Computed values

orthorhombic Ca3Pt2Ge2 (Pbcm) was studied in r2SCAN, where its electric field gradient Vzz at Pt equals 41.1 ×10²¹ V/m² and its asymmetry parameter of the electric field gradient at Pt equals 0.37.

Nb4AlC3 (P63/mmc) was studied in HSE06+SOC, where its Seebeck coefficient at zero doping and 300 K with 1/τ(E) ∝ DOS(E) equals 1 μV K⁻¹, its Seebeck coefficient at zero doping and 600 K with 1/τ(E) ∝ DOS(E) equals -2 μV K⁻¹ and its Seebeck coefficient at zero doping and 900 K with 1/τ(E) ∝ DOS(E) equals -8 μV K⁻¹.

tetragonal FePd2 (I4/mmm) was studied in r2SCAN+SOC, where its orbital moment of Fe for c-axis magnetisation equals 0.048 μB, its orbital moment of Pd for c-axis magnetisation equals 0.038 μB, its μ_orb of Fe (spins ∥ a) equals 0.039 μB and its μ_orb of Pd (spins ∥ a) equals 0.038 μB.

Within r2SCAN+rVV10, the 197Au Mössbauer spectrum of Rb2Au2ThSe4 (C2/m) is found to have a ΔEQ(Au) of 2.06 mm/s, an electric field gradient Vzz at Au of 19.4 ×10²¹ V/m² and an asymmetry parameter of the electric field gradient at Au of 0.09.

Within HSE06+SOC, trigonal Mg2Al2Se5 (P-3m1) is found to have a thermopower S (undoped, a direction, 900 K) of -832 μV K⁻¹ and a thermopower S (undoped, c direction, 900 K) of -1227 μV K⁻¹.

orthorhombic Y2Co2Sn (Cmmm) was studied in r2SCAN+SOC, where its magnetic anisotropy constant K equals 0.66 MJ/m³ and its magnetocrystalline anisotropy (MCA) equals 0.21 meV per magnetic atom.

monoclinic Sr6Te5Se (C2/m) was studied in r2SCAN+rVV10 and r2SCAN, where its hole effective mass including the polaron correction equals 0.94 m_0.

Within r2SCAN, amorphous Sb21Se65Te14 is found to have a static dielectric constant of 17.800.

orthorhombic CaOs4Si2 (Cmmm) was studied in r2SCAN, where its electric field gradient Vzz at Si equals -0.36 ×10²¹ V/m² and its asymmetry parameter of the electric field gradient at Si equals 0.34.

Within MS2, hexagonal Hf5Sn3 (P6_3/mcm) is found to have a formation energy of -0.46 eV/atom.

Within r2SCAN, cubic Zn4P6ON12 (I-43m) (at T = 300 K) is found to have a four-phonon percentage of the total scattering rate of heat-carrying phonons of 5 and a coherences' conductivity κC as a percentage of total lattice thermal conductivity of 1.

Within r2SCAN, BaSrLa2Ir (P4/mmm) is found to have an electric field gradient Vzz at La of -8.95 ×10²¹ V/m², an asymmetry parameter of the electric field gradient at La of 0.43, a La NQCC (absolute value) of 44.6 MHz and a highest zero-field quadrupole resonance frequency of the La nuclei of 9.37 MHz.

tetragonal AuAlSn (P4/nmm) was studied in r2SCAN, where its electric field gradient Vzz at Au equals -9.71 ×10²¹ V/m², its asymmetry parameter of the electric field gradient at Au equals 0.00, its Au NQCC (absolute value) equals 128 MHz and its highest zero-field quadrupole resonance frequency of the Au nuclei equals 64.2 MHz.

W on Ta's site in Na2Ta4O11 (R-3c) (site 6b at 0 0 0) was studied in r2SCAN with HSE06 band edges, where its zero-phonon line (ZPL) for hole capture at q = 0 equals 4.07 eV, its Franck-Condon shift dFC for capture of a hole by a center of charge 0 equals 0.86 eV, its average phonon energy ⟨ħω⟩ for hole trapping at a defect of charge 0 equals 92 meV, its lower limit of the Huang-Rhys parameter for hole capture at q = 0 equals 9.3, its crossing-point barrier for nonradiative multiphonon hole capture by the center in charge state 0 equals 3.00 eV and its free-to-bound emission peak (radiative hole capture, initial q = 0) equals 3.21 eV.

trigonal MgSc2S3 (P-3m1) was studied in r2SCAN, where its visible light transmittance of a 10 nm film equals 62 %.

tetragonal Mg2Ni2AuZn5 (P4/mbm) was studied in r2SCAN, where its electric field gradient Vzz at Ni equals 0.85 ×10²¹ V/m².